First-principles data

Task: estimate the ωB97M-V/SMD//B3LYP-D4 result for the second intermediate in the aqueous cleavage of the Si-N bond of Si(OSiH3)3-NHSiH3 (a cluster model of silicon oxynitride) by water (helped by NH3) (3 further explicit waters, etchant at 1 mol/L, associative path; at this point: adduct).
Answer: Si-N Wiberg bond order (bond to the leaving group) 0.74, intrinsic atomic orbital charge on the central Si 1.80 e and intrinsic atomic orbital charge on the leaving N -1.18 e

Q: What does hybrid DFT (HSE06) give for an O vacancy near the interface of amorphous La2O3 on amorphous SiO2 (1.2 Å into the amorphous SiO2 from interface 1, total charge 0, reaction: Si-Si + H2O → Si-OH + H-Si) (remark: one path at one site in one model; a route with other bond changes is lower; not checked against measurements)?
A: The energy of the transition state relative to the neutral site alone and H2O in the gas is 1.65 eV.

Q: What does HSE06-D3(BJ)//r²SCAN+rVV10 with a CCSD(T) cluster correction give for the reaction O-AlMe2* + MeOH → O-AlMe(OMe)* + CH4 (co-reactant's ligand exchange; following O-H* + AlMe3 → O-AlMe2* + CH4; the grafted Al is bonded to one O and one OH of the surface) on SiO₂(101) (α-cristobalite, 4.9 single silanols/nm²) (1.63 nm² cell) (remark: r2SCAN+rVV10 missed its lab check on barriers)?
A: The activation barrier (from the adsorbed state) is 1.05 eV, the transition-state energy (relative to the separated reactants) is 0.11 eV and the reverse barrier (from the adsorbed products) is 1.41 eV.

Task: estimate the detailed balance with unit sticking on optB88-vdW//rev-vdW-DF2 result for AlH₂(Me-amd) on Co(0001) (Me-amd: N,N'-dimethylacetamidinate) (remark: the same calculation in rev-vdW-DF2 missed its lab check on binding energies).
Answer: log10 of the desorption rate constant in s⁻¹ (200 °C) -4.1, log10 of the desorption rate constant in s⁻¹ (300 °C) 0.0 and log10 of the desorption rate constant in s⁻¹ (400 °C) 2.9

Task: estimate the LAK with a full core hole on r²SCAN geometries result for an O atom (neighbours In at 2.07 Å (which has 5 O), In at 2.16 Å (5 O), In at 2.21 Å (6 O), Zn at 2.37 Å (6 O)) in In-Ga-Zn oxide (amorphous, 2:1:3 metal atomic ratio) (defect-free, quenched sample 2, 1 eV broadening, energy scale calibrated to ZnO's measured peak) (remark: not checked against measurements; a learned potential made the glass).
Answer: peak cross-section of the O K-edge absorption (1st of 4 peaks) 0.79 Mb, peak cross-section of the O K-edge absorption (2nd of 4 peaks) 0.96 Mb, peak cross-section of the O K-edge absorption (3rd of 4 peaks) 0.59 Mb and peak cross-section of the O K-edge absorption (4th of 4 peaks) 0.36 Mb

Q: What does HSE06 on r²SCAN geometries give for an O atom (bonded to 1 In and 2 Ga; 1.50 Å from the defect) at interstitial H (charge -1; as a hydroxyl; nearest metals Ga at 2.3 Å, Ga at 2.4 Å, In at 2.7 Å, In at 2.8 Å and In at 3.0 Å) in In-Ga-Zn oxide (amorphous, 2:3:1 metal atomic ratio) (remark: such values missed their lab check; a learned potential made the glass; metals trap two of the electrons, and in HSE06 such forms are almost never as stable as charge +1; includes a lasting rearrangement of the glass)?
A: The quadrupole coupling C_Q of ¹⁷O is 4.54 MHz.

Q: What does RPBE give for a single W adatom on Cu(1 ML, pseudomorphic)/Rh(111) (remark: not checked against measurements; the adatom is metastable, as it's lower once it enters or rearranges the surface; it may sink or react before it hops; it's partly embedded in the top layer; the added element's arrangement is assumed)?
A: The hopping diffusion barrier in the easiest direction is 1.405 eV and the barrier for exchange with a surface atom is 0.001 eV.

Task: estimate the PBEsol (partly with r²SCAN force constants) + T-matrix and Boltzmann transport result for Al in an interstitial position in indium(III) arsenide (InAs) (charge +3, no free-carrier scattering) (remark: the same calculation in r2SCAN missed its lab check on dopants that give free carriers; the defect's scattering is probably a little low; the host's gap nearly or wholly closes in this functional).
Answer: lattice thermal conductivity at 300 K (1e17 defects/cm³) 20.8 W/(m K), lattice thermal conductivity at 300 K (1e18 defects/cm³) 20.4 W/(m K), lattice thermal conductivity at 300 K (1e19 defects/cm³) 18.1 W/(m K), lattice thermal conductivity at 300 K (1e20 defects/cm³) 11.6 W/(m K) and lattice thermal conductivity at 300 K (1e21 defects/cm³) 5.81 W/(m K)

Q: What does DFT (r2SCAN) give for wz-AlN with O impurities on 6.25% of anion lattice sites, compensated by vacancies on 2.08% of cation lattice sites ((0001) film at +2% biaxial strain, Al47N45O3 cell, lowest unconstrained path found for polarization reversal in 48 formula units) (remark: not checked against measurements)?
A: The switching barrier is 72.2 meV per formula unit.

Task: estimate the r²SCAN+rVV10 on rescaled rev-vdW-DF2 geometries result for outward Cl diffusion at CoSi₂(110) (Co/Si termination) (1.2 Cl atoms/nm², from its most stable site up to 2.15 Å deep to that on the surface) (remark: not checked against measurements; metastable, as a structure with a displaced host atom lies over 1 eV lower; a lower route may have been missed; the saddle leads to a state with a displaced host atom; not the effective barrier, as the route passes a lower minimum that would trap the atom).
Answer: energy of the saddle point relative to the starting site (without zero-point energy) -0.01 eV

Task: estimate the HSE06 on r²SCAN geometries result for MgZnO₂, Pmc2₁ phase, with 12.5% of Mg replaced by Ga (2.6 × 10^21 cm^-3) (ordered alloy, periodic array of neutral dopants, at the undoped r2SCAN lattice, no spin-orbit coupling) (remark: this method missed its lab check).
Answer: rise of the absorption edge (undoped host with as many electrons in rigid bands) 1.617 eV, optical effective mass (undoped host with as many electrons in rigid bands) 0.575 m_e and unscreened plasma energy (undoped host with as many electrons in rigid bands) 2.52 eV

Task: estimate the r²SCAN molecular dynamics result for one impact of a neutral 25 eV F atom on monolayer of MoS2 (incident along the normal, aimed at a point 0.1 Å from the highest Mo atom, on a line that passes 1.77 Å from S at the top and 1.80 Å from S at the top, slab at 0 K) (remark: not checked against measurements; one trajectory, not a mean).
Answer: number of the slab's bonds left broken 0.00

Q: What does rev-vdW-DF2 give for the surface reaction CH₃C(CH₃)NCCH₃* → CH₃C(CH₂)NCCH₃* + H* over θ-CuAl₂(101) (Al/Cu termination) (remark: not checked against measurements)?
A: The reaction energy (each species adsorbed separately) is 0.06 eV.

Q: What does r²SCAN on HSE06 geometries give for F on O's site next to Ti on Zr's site in monoclinic ZrO2 (P21/c) (charge 0, spin 1/2, on the O site with 3 Zr at a mean 2.09 Å, about C1 symmetry)?
A: The net spin on all the F atoms is 0.01 electrons, the net spin on all the O atoms is 0.07 electrons, the net spin on all the Ti atoms is 0.87 electrons and the net spin on all the Zr atoms is 0.04 electrons.

Task: estimate the DFT (LDA) result for polar orthorhombic (Pca21) HfO2 with Sc on 6.25% of the cation sites and Mo on 3.12% of the cation sites (stress-free, one quasi-random Hf29Sc2MoO64 cell, lowest unconstrained path found for polarization reversal in 32 formula units) (remark: not checked against measurements).
Answer: switching barrier 57.1 meV per formula unit

Task: estimate the r²SCAN+rVV10 result for Cd-site K in Mg₃CdTe₄ (P4̄3m) (an ordered alloy).
Answer: distance from the K atom to its nearest neighbour, Te (charge 0) 3.20 Å and displacement of the K atom from the lattice site (charge 0) 0.45 Å